Calculated properties

According to HSE06, ScCuCoGa (F-43m) (remark: doubtful: a missing or small moment may come from starting with too little spin, or none) has a cell volume per atom of 13.9 Å³ per atom.

According to optB88-vdW, monoclinic AgSe (No. 12) (remark: doubtful: it relaxed to a cell whose proportions differ from the given one's by over 8%) has a cell volume per atom of 21.4 Å³ per atom.

At the PET-MAD-S 1.6 (machine-learned potential) level, monoclinic SrS3 (No. 7) shows a cell volume per atom of 25.2 Å³ per atom.

According to SOGGA11, monoclinic RuCoGa2 (No. 12) has a cell volume per atom of 13.3 Å³ per atom.